First-principles data

Crystal  Space group  System  Functional  Remark  Result
orthorhombic K<sub>2</sub>N<sub>4</sub>O<sub>3</sub>  Pmn2<sub>1</sub>, orthorhombic  -  r2SCAN+rVV10  -  mass density 2.32 g/cc; decomposition energy (negative if stable) 63 meV atom⁻¹; E<sub>coh</sub> 4.01 eV atom⁻¹
MgHf3S6  I41/amd  -  r2SCAN+rVV10  -  rigidity modulus 25 GPa; E-modulus 66 GPa
monoclinic ordered HgAs<sub>1.5</sub>P<sub>0.5</sub>  P2<sub>1</sub>, monoclinic  (1 1 2) surface  r2SCAN meta-GGA  may be polar  surface energy γ 0.4 J/m^2
cubic CoSSb  P2<sub>1</sub>3, cubic  (1 1 0) surface, spin polarisation off  r2SCAN+rVV10  may be polar  surface energy γ 1.4 J/m^2
WOF4  I4  (120) surface  r2SCAN meta-GGA  -  surface energy γ 0.1 J/m^2
triclinic ordered LiSr<sub>0.5</sub>Ca<sub>0.5</sub>CuSiS<sub>4</sub>  P1, triclinic  -  r2SCAN, of the electrons alone, at long wavelengths  -  birefringence 0.038; refractive index (RI) 2.248
rhombohedral S<sub>3</sub>ScSn  R-3, rhombohedral  -  r2SCAN, without spin-orbit coupling, averaged at 300 K, over all directions  -  mean hole effective mass m<sub>h</sub>* 0.99 mₑ
rhombohedral GeOTm  R-3m, rhombohedral  -  r2SCAN with the gap of HSE06, with independent particles  -  extinction coefficient k of the film at 365 nm 1.31; film n at 365 nm 3.83
monoclinic S<sub>2</sub>SeZr  P2<sub>1</sub>/m, monoclinic  -  r2SCAN+rVV10  -  mass density 4.37 g/cc; decomposition energy (negative if stable) 54 meV atom⁻¹; E<sub>coh</sub> 5.04 eV atom⁻¹
cubic Cu<sub>4</sub>SnZn  F-43m, cubic  -  r2SCAN meta-GGA  -  magnetic moment 0.0 μB per atom
BeMn(BO3)2  R-3  -  r2SCAN+U  -  heat of formation -2.3 eV atom⁻¹
rhombohedral Mg<sub>2</sub>Rh<sub>3</sub>Sb  R-3m, rhombohedral  (12-32) surface  GGA-PBEsol  -  WF 4.3 eV
BiIr2TaScSb  I-4  -  r2SCAN meta-GGA  -  mass density 12.47 g/cc; decomposition energy (negative if stable) 35 meV atom⁻¹; E<sub>coh</sub> 5.91 eV atom⁻¹
alpha-GeSe  Pnma, orthorhombic  (2 0 1) surface  r2SCAN+D4  -  surface energy γ 0.3 J/m^2
rhombohedral F<sub>6</sub>O<sub>6</sub>Pb<sub>6</sub>Te  R-3, rhombohedral  -  HSE06 hybrid DFT  -  calculated band-gap energy 4.0 eV
monoclinic Ba<sub>2</sub>HfLa<sub>2</sub>Mg<sub>3</sub>Nd<sub>2</sub>O<sub>18</sub>Ta<sub>2</sub>  P2<sub>1</sub>/c, monoclinic  -  r2SCAN meta-GGA  -  rigidity modulus 78 GPa; E-modulus 198 GPa
tetragonal B<sub>2</sub>CNi<sub>2</sub>Sm  I4/mmm, tetragonal  -  r2SCAN meta-GGA  -  rigidity modulus 79 GPa; E-modulus 208 GPa
Sc2PdB3C3Bi  P3  -  HSE06 hybrid DFT  without spin-orbit coupling  calculated band-gap energy 0.1 eV
tetragonal ordered MnCo<sub>2</sub>Ge<sub>0.5</sub>Si<sub>0.5</sub>  P4/mmm, tetragonal  -  GGA-PBEsol  -  ρ<sub>el</sub>-ph (T = 300 K, lowest-resistivity direction) 11.48 micro-ohm cm; mean spin polarization of the phonon-limited electrical conductivity 100 %; magnitude of the mean phonon-limited current spin polarization 100 %; highest spin polarisation of the phonon-limited conductivity along any direction 100 %
orthorhombic B<sub>2</sub>O<sub>5</sub>Si  C222<sub>1</sub>, orthorhombic  -  HSE06 hybrid DFT  -  calculated smallest direct gap 7.61 eV
rhombohedral HgIn<sub>2</sub>Te<sub>4</sub>  R3, rhombohedral  -  r2SCAN+rVV10  -  magnetic moment 0.0 μB per atom
tetragonal ordered Ge<sub>0.5</sub>Si<sub>0.5</sub>C  P-4m2, tetragonal  carriers: electrons  PBEsol, with HSE06's band energies  -  mobility of electrons along the most favourable axis, calculated with full matrix elements 2200 cm² V⁻¹ s⁻¹; in-plane (basal) mobility of electrons in a uniaxial crystal 1200 cm² V⁻¹ s⁻¹; electron mobility along the c axis 2200 cm² V⁻¹ s⁻¹; electron mobility weighted by the density-of-states effective mass to the power 3/2 450 cm² V⁻¹ s⁻¹; electron momentum scattering time 280 fs; absolute value of the Seebeck coefficient S at n = 10¹⁸ cm⁻³ (n-type, same model) 350 uV/K
monoclinic BiIn<sub>7</sub>Sb<sub>2</sub>Te<sub>6</sub>  C2, monoclinic  -  r2SCAN meta-GGA  -  r2SCAN-calculated ε<sub>inf</sub> 11.49
LiBr  P63/mmc  (10-12) surface  r2SCAN meta-GGA  -  surface energy γ 0.2 J/m^2
LiMgAlF6  P312  temperature: 300  r2SCAN meta-GGA  -  κ<sub>L</sub>,c(300 K) from DFT (r2SCAN) + phonon BTE 8.12 W/(m·K)
orthorhombic Al<sub>3</sub>LiSb<sub>2</sub>Sn  Imm2, orthorhombic  temperature: 300, carriers: holes, doping: 19  r2SCAN meta-GGA  -  AMSET-calculated p-type mobility at 300 K along the axis with the second-highest mobility 453 cm² V⁻¹ s⁻¹; relative contribution of polar optical phonons to hole scattering in the pure crystal at 300 K 83 %; inverse hole lifetime due to polar phonons in the impurity-free crystal at 300 K 9.5 per ps; hole mobility at p = 10¹⁹ cm⁻³ and 300 K (AMSET) 253 cm² V⁻¹ s⁻¹; hole conductivity σ<sub>p</sub> from AMSET (10¹⁹ holes/cm³, 300 K) 406 S/cm; maximum p-type power factor along the best axis at 300 K from AMSET 28.3 μW/(cm K²)
Rb2Tl2HgMn5Te8  P21212  temperature: 300, mass of: Hg, mass: 54.9  Boltzmann equation in r2SCAN+rVV10, with Hg's mass set to 54.9  without scattering by spins  κ<sub>l</sub>,avg (300 K, BTE, r2SCAN, mass of one element modified) 0.25 W/(m·K); maximum directional κ<sub>L</sub> at 300 K from the r2SCAN phonon Boltzmann transport equation with one element's mass modified 0.31 W/(m·K); minimum over directions of the lattice thermal conductivity κ<sub>l</sub> at 300 K from r2SCAN Boltzmann transport with mass substitution on one element 0.16 W/(m·K); lattice thermal conductivity anisotropy κ<sub>max</sub>/κ<sub>min</sub> at 300 K with one element's mass changed (BTE, r2SCAN) 1.97; κ<sub>lat</sub> (avg., isotopically pure, 300 K, r2SCAN-BTE, mass of one element modified) 0.25 W/(m·K); a-axis lattice thermal conductivity κ<sub>lat</sub> at 300 K with mass substitution on one element (r2SCAN, phonon BTE) 0.31 W/(m·K)
trigonal TcTi<sub>6</sub>Zr<sub>2</sub>  P-31m, trigonal  -  r2SCAN meta-GGA  -  magnetic moment 0.0 μB per atom
tetragonal SbTeY  P4/nmm, tetragonal  -  r2SCAN+rVV10  -  magnetic moment 0.0 μB per atom
LiCu4B10C10N10I5  P1  gap: HSE06, wavelength: 589, thickness: 500  r2SCAN with spin-orbit coupling, by independent particles and with the shift to HSE06's gap, at long wavelengths  -  static refractive index (independent-particle approximation with spin-orbit coupling) 2.62; long-wavelength birefringence in the independent-particle approximation with spin-orbit coupling 1.228
orthorhombic Al<sub>3</sub>Si<sub>2</sub>  Pmma, orthorhombic  spin-orbit: if heavy  phonons alone in r2SCAN, at 300 K  -  ρ<sub>ph</sub>(300 K) 10.63 micro-ohm cm; electron λ<sub>mfp</sub> (300 K, r2SCAN, any SOC correction applied) 14.0 nm
tetragonal Ag<sub>2</sub>GeS<sub>4</sub>Sr  I-42m, tetragonal  -  r2SCAN meta-GGA  -  m*<sub>DOS</sub>,e 0.24 mₑ; m*<sub>DOS</sub>,h 0.53 mₑ; minimum energy separation to the next conduction band for states near the CBM 1.91 eV; electron effective mass in the lightest direction 0.21 mₑ; largest principal value of the conduction-band effective mass tensor 0.36 mₑ; magnitude of the exchange splitting of the conduction band edge 0.00 eV